Simulation summary

HSE gives La on Zr's site next to N on O's site in monoclinic ZrO2 [P21/c] (charge +1, spin 1/2, on the O site with 3 Zr at a mean 2.09 Å, about C1 symmetry, nucleus: N with 1 O at 1.38 Å, 2 Zr at 2.18 to 2.31 Å and 1 La at 2.94 Å, part of the defect and with the most spin) a net p-electron spin within the atom's projector augmented-wave sphere of 0.516 electrons.

HSE gives Ta_Hf in o-hafnium(IV) oxide [Pca21, no. 29] (charge 0, spin 1/2, about C1 symmetry, nucleus: O with 2 Hf at 2.04 to 2.15 Å and 1 Ta at 2.10 Å, 2.1 Å from the atom with the most spin) (remark: the electron may be partly the host's own) a net p-electron spin within the atom's projector augmented-wave sphere of -0.002 electrons.

HSE gives the Sc_Hf-Y_Hf complex in hafnium zirconate [Pc, no. 7] (polar orthorhombic phase, Hf and Zr in alternate (001) planes, charge -1, spin 1/2, about C1 symmetry, nucleus: O with 2 Hf at 2.05 to 2.13 Å and 1 Zr at 2.17 Å, 4.96 Å from the atom with the most spin) (remark: this charge is never the stable one) a net p-electron spin within the atom's projector augmented-wave sphere of 0.021 electrons.

HSE predicts that Mg on Al's site next to Zn on Al's site in wurtzite AlN [P63mc] (charge -1, spin 1/2, about Cs symmetry, nucleus: N with 2 Al at 1.86 Å, 1 Mg at 2.05 Å and 1 Zn at 2.11 Å, with the most spin) has a net p-electron spin within the atom's projector augmented-wave sphere of 0.424 electrons.

HSE predicts that F on O's site next to Ge on Al's site in alpha-Al2O3 [R-3c] (charge -1, spin 1/2, about C1 symmetry, nucleus: O with 3 Al at 1.77 to 1.87 Å, 2.72 Å from the atom with the most spin) (remark: this charge is never the stable one) has a net p-electron spin within the atom's projector augmented-wave sphere of 0.022 electrons.

HSE gives the As_N-H_i complex in gallium mononitride (charge 0, spin 1/2, about Cs symmetry, nucleus: N with 4 Ga at 1.94 to 1.95 Å, 4.82 Å from the atom with the most spin, mean of 2 alike) (remark: this charge is never the stable one) a net p-electron spin within the atom's projector augmented-wave sphere of 0.003 electrons.

HSE predicts that Ni_Hf in hafnium(IV) silicate [I41/amd, no. 141] (charge 0, spin 1, about C1 symmetry, nucleus: O with 1 Si at 1.61 Å, 1 Ni at 2.04 Å and 1 Hf at 2.21 Å, 2.04 Å from the atom with the most spin) has a net p-electron spin within the atom's projector augmented-wave sphere of 0.024 electrons.

HSE predicts that the Ga_In-N_O complex in cubic diindium trioxide (charge +3, spin 1, on the In site with 6 O at a mean 2.19 Å, about C1 symmetry, nucleus: O with 1 N at 1.25 Å and 2 In at 2.44 to 2.48 Å, 1.25 Å from the atom with the most spin) (remark: the ground state is unsure) has a net p-electron spin within the atom's projector augmented-wave sphere of 0.496 electrons.